Calculated properties

Sn₂GeSe₆, 2D form, +3% biaxial strain in its plane / GGA-PBE / conduction band minimum below the vacuum level 5.78 eV